| formula | case | method | remark | result |
|---|---|---|---|---|
| amorphous SiO2 with 4.1 F per nm² | etch step (*O)3SiF + Cl2(g) → (*O)2SiClF + *OCl (Cl2 breaking the Si-O back bond), at a site where one Si atom starts bonded to F at 1.56, O at 1.61, O at 1.62, O at 1.63 Å, 1.45 nm² cell | transition-state theory on RPBE//r²SCAN+rVV10 | r2SCAN+rVV10 missed its lab check on barriers; a lower path may exist; a spin crossing wasn't calculated; one patch of a glass that a learned potential made; one site of one small amorphous model; the surface is metastable, as it has a lower form | log10 of the rate of crossing the barrier in s⁻¹ (from the gas at 1 Torr, per free site, 25 °C) -56.9; log10 of the rate of crossing the barrier in s⁻¹ (from the gas at 1 Torr, per free site, 250 °C) -31.5; log10 of the rate of crossing the barrier in s⁻¹ (from the gas at 1 Torr, per free site, 600 °C) -17.8 |
| β-Si3N4(0001) with 6.0 OH and 6.0 NH per nm² | etch step (*N)Si(OH)3 + H2O(g) → *NH + Si(OH)4(g) (H2O breaking the last Si-N back bond; once the site has reacted with 2 H2O), 1.50 nm² cell | transition-state theory on RPBE//r²SCAN+rVV10 | r2SCAN+rVV10 missed its lab check on barriers; the reference surface relaxed to a lower form; the surface is metastable, as it has a lower form | log10 of the rate of crossing the barrier in s⁻¹ (from the gas at 1 Torr, per free site, 25 °C) -27.2; log10 of the rate of crossing the barrier in s⁻¹ (from the gas at 1 Torr, per free site, 250 °C) -14.9; log10 of the rate of crossing the barrier in s⁻¹ (from the gas at 1 Torr, per free site, 600 °C) -8.2; log10 of the rate constant of crossing the barrier in s⁻¹ (from the adsorbed state, 25 °C) -18.4 |
| hydroxylated anatase TiO₂(001) (4.7 terminal OH nm⁻²) | reaction OH* + H2O2 → OOH* + H2O (surface group's replacement), 1.28 nm² surface cell | transition-state theory on ωB97M-V//r²SCAN+rVV10 | not checked against measurements; a higher saddle may lie on the way; the products lie above the transition state | log10 of the rate of crossing the barrier in s⁻¹ (from the gas at 1 Torr, per free site, 100 °C) 1.7; log10 of the rate of crossing the barrier in s⁻¹ (from the gas at 1 Torr, per free site, 200 °C) 1.5; log10 of the rate of crossing the barrier in s⁻¹ (from the gas at 1 Torr, per free site, 300 °C) 1.4; log10 of the rate of crossing the barrier in s⁻¹ (from the gas at 1 Torr, per free site, 400 °C) 1.4; log10 of the rate constant of crossing the barrier in s⁻¹ (from the adsorbed state, 100 °C) 4.9; log10 of the rate constant of crossing the barrier in s⁻¹ (from the adsorbed state, 200 °C) 6.7 |
| Ge(110), with one F on each top Ge atom | etch step (*Ge)(*GeF)GeF2 + H2O(g) → (*Ge)GeF2(OH) + *GeHF (H2O breaking the Ge-Ge chain bond; once the site has reacted with 1 F2), 1.36 nm² cell | transition-state theory on r²SCAN+rVV10 | this method missed its lab check on barriers | log10 of the rate of crossing the barrier in s⁻¹ (from the gas at 1 Torr, per free site, 250 °C) 0.1; log10 of the rate of crossing the barrier in s⁻¹ (from the gas at 1 Torr, per free site, 600 °C) 0.7; log10 of the rate constant of crossing the barrier in s⁻¹ (from the adsorbed state, 25 °C) -2.0; log10 of the rate constant of crossing the barrier in s⁻¹ (from the adsorbed state, 250 °C) 4.0; log10 of the rate constant of crossing the barrier in s⁻¹ (from the adsorbed state, 600 °C) 7.2 |
| (2×1) dimer reconstruction of silicon (100) bearing one chemisorbed hydrogen atom on each dimer atom | reaction Si-H* + TaCl5 → Si-Cl* + TaHCl4 (ligand's swap with surface hydrogen), 1.18 nm² supercell | transition-state theory on r²SCAN+rVV10 | not checked against measurements | log10 of the rate of crossing the barrier in s⁻¹ (from the gas at 1 Torr, per free site, 100 °C) -4.4; log10 of the rate of crossing the barrier in s⁻¹ (from the gas at 1 Torr, per free site, 200 °C) -3.4; log10 of the rate of crossing the barrier in s⁻¹ (from the gas at 1 Torr, per free site, 300 °C) -2.8; log10 of the rate of crossing the barrier in s⁻¹ (from the gas at 1 Torr, per free site, 400 °C) -2.3; log10 of the rate constant of crossing the barrier in s⁻¹ (from the adsorbed state, 100 °C) -1.8; log10 of the rate constant of crossing the barrier in s⁻¹ (from the adsorbed state, 200 °C) 1.2 |
| bare amorphous Al2O3 | ligand transfer O* + CF4 → O-CF3* + F*, which hands F to a top Al atom (originally bonded to 3 O), 1.11 nm² cell | transition-state theory on RPBE//r²SCAN+rVV10 | not checked against measurements; one patch of a glass that a learned potential made | log10 of the rate of crossing the barrier in s⁻¹ (from the gas at 1 Torr, per free site, 150 °C) -17.2; log10 of the rate of crossing the barrier in s⁻¹ (from the gas at 1 Torr, per free site, 250 °C) -13.5; log10 of the rate of crossing the barrier in s⁻¹ (from the gas at 1 Torr, per free site, 350 °C) -10.9 |
| hydroxylated hexagonal La₂O₃(0001) at a coverage of 10.0 OH per nm² | reaction O-La(C5H5)2* + H2O → O-La(C5H5)(OH)* + CpH (co-reactant's ligand exchange; following O-H* + LaCp3 → O-La(C5H5)2* + CpH; the grafted La is bonded to one O and two OH of the surface), 1.20 nm² surface cell | transition-state theory on rev-vdW-DF2//r²SCAN+rVV10 | r2SCAN+rVV10 missed its lab check on barriers; the barrier may be largely the molecule's release from another site; the products lie above the transition state; the reference surface relaxed to a lower form; the surface rearranged as it relaxed | log10 of the rate of crossing the barrier in s⁻¹ (from the gas at 1 Torr, per free site, 200 °C) 3.7; log10 of the rate of crossing the barrier in s⁻¹ (from the gas at 1 Torr, per free site, 300 °C) 3.5; log10 of the rate of crossing the barrier in s⁻¹ (from the gas at 1 Torr, per free site, 400 °C) 3.3; log10 of the rate constant of crossing the barrier in s⁻¹ (from the adsorbed state, 100 °C) 3.8; log10 of the rate constant of crossing the barrier in s⁻¹ (from the adsorbed state, 200 °C) 5.9; log10 of the rate constant of crossing the barrier in s⁻¹ (from the adsorbed state, 300 °C) 7.2 |